Computed values

Within BEEF-vdW, MgZn₂SSe₂ in No. 119 is found to have a θD^el of 277.7 K.

BaRh2Ge2 in I4/mmm was studied in DFT (PBEsol), where its average volume per atom equals 20.4 Å3/atom.